| Formula | Symmetry | Theory | Remark | Enthalpy of formation [eV per atom] |
|---|---|---|---|---|
| FePbGe | Pbcm | rSCAN | doubtful: it includes the strain energy of another functional's geometry | 0.2 |
| FeYGe | P4/nmm | MS0 | doubtful: a missing or small moment may come from starting with too little spin, or none | -0.5 |
| Mo₃Ta₂C₂N₃ | P3m1 | MACE-MPA-0 (machine-learned potential) | - | -0.4 |
| IrCuSr₃O₆ | C2/c | DFT-PBEsol | - | -2.0 |
| GaHf₂N | P6₃/mmc | rVV10 | doubtful: it includes the strain energy of another functional's geometry | -1.1 |
| Zn₄CoY | F4̄3m | DFT-r2SCAN | - | -0.2 |
| MoW₂TaSe₈ | Imm2 | r²SCAN+D3(BJ) | - | -0.7 |
| ZnAlAg₂Pd₄ | P4/mmm | DFT-HSE06 | - | -0.6 |
| CaSn3Zn2O6 | Cmm2 | r²SCAN+D3(BJ) | - | -1.6 |
| Pt₆CrTa | P6̄m2 | DFT-HSE06 | - | -0.6 |
| Al₄PdCo₂ | Imm2 | DFT-PBEsol | - | -0.4 |
| Ga₃CoSc₄ | Pmm2 | PET-OMat-S (machine-learned potential) | - | -0.5 |
| CSe₂ | P3̄m1 | rVV10 | - | 1.4 |
| Mo₃V₂Ta | I4/mmm | PET-MAD-S 1.6 (machine-learned potential) | - | -0.1 |
| Zn₅HgS₅Se | P3m1 | DFT-PBEsol | - | -0.7 |
| Cs₆OSe₂ | P3̄m1 | DFT-HSE06 | - | -1.1 |